Q: What does mBEEF give for neutral antisite sodium on the palladium sublattice in Pd₆LuNaO₈ (Pm3̄, no. 200) (simulation box of 32 atoms) (remark: doubtful)?
A: The total spin magnetic moment of the cell is 0.012 Bohr magnetons and the maximum spin magnetic moment on a single atom is 0.004 Bohr magnetons.

Q: What does r2SCAN give for a neutral Ti-on-Al antisite in BaAl2Ti2O8 (P-3) (26-atom cell)?
A: The total spin magnetic moment of the cell is 1 Bohr magnetons and the maximum spin magnetic moment on a single atom is 0.330 Bohr magnetons.

Task: estimate the optB88-vdW result for silver incorporated on the calcium sublattice in SnCaO₃ (R3̄, no. 148) (substituted fraction x = 1/8).
Answer: total spin magnetic moment of the cell 1 Bohr magnetons and maximum spin magnetic moment on a single atom 0.359 Bohr magnetons

Q: What does r2SCAN give for molybdenum incorporated on the silver sublattice in tetragonal InAgS₂ (substituted fraction x = 1/8) (remark: doubtful)?
A: The total spin magnetic moment of the cell is 0.185 Bohr magnetons and the maximum spin magnetic moment on a single atom is 0.060 Bohr magnetons.

Q: What does PBEsol give for neutral antisite cadmium on the tin sublattice in ordered CdSn₀.₅Si₀.₅O₃ (R3, no. 146) (simulation box of 40 atoms)?
A: The total spin magnetic moment of the cell is 2 Bohr magnetons and the maximum spin magnetic moment on a single atom is 0.215 Bohr magnetons.

Task: estimate the r2SCAN result for a neutral oxygen vacancy (site 3 of 3) in a sheet of MnTeMoO₆ (simulation box of 36 atoms).
Answer: total spin magnetic moment of the cell 20 Bohr magnetons and maximum spin magnetic moment on a single atom 4.353 Bohr magnetons

Q: What does r2SCAN give for a neutral Li interstitial in Li2TlMnBr6 (P-1) (30-atom cell)?
A: The total spin magnetic moment of the cell is 13 Bohr magnetons and the maximum spin magnetic moment on a single atom is 4.422 Bohr magnetons.

Task: estimate the r2SCAN+D3(BJ) result for a neutral interstitial hydrogen atom in WSTe (P6̄m2, no. 187) (simulation box of 24 atoms) (remark: doubtful: the moment doesn't fit the electron count, so bands are partly filled on this k-mesh).
Answer: total spin magnetic moment of the cell 0.616 Bohr magnetons and maximum spin magnetic moment on a single atom 0.090 Bohr magnetons

Q: What does PBEsol give for neutral antisite copper on the strontium sublattice in BiCuSrS₃ (Cmcm, no. 63) (simulation box of 36 atoms)?
A: The total spin magnetic moment of the cell is 1 Bohr magnetons and the maximum spin magnetic moment on a single atom is 0.258 Bohr magnetons.

Q: What does vdW-DF-cx give for fluorine incorporated on the oxygen sublattice (site 2 of 4) in beta-Al₂SrO₄ (P6₃, no. 173) (substituted fraction x = 1/24) (remark: doubtful)?
A: The total spin magnetic moment of the cell is 0.323 Bohr magnetons and the maximum spin magnetic moment on a single atom is 0.029 Bohr magnetons.

Q: What does PBEsol give for gallium incorporated on the silicon sublattice (site 1 of 2) in δ′-SrSiO₃ (substituted fraction x = 1/8)?
A: The total spin magnetic moment of the cell is 1 Bohr magnetons and the maximum spin magnetic moment on a single atom is 0.228 Bohr magnetons.

Task: estimate the WC result for cadmium incorporated on the silver sublattice in AgC₂N₂H₄S (P1̄, no. 2) (substituted fraction x = 1/6) (remark: doubtful).
Answer: total spin magnetic moment of the cell 0.000 Bohr magnetons and maximum spin magnetic moment on a single atom 0.000 Bohr magnetons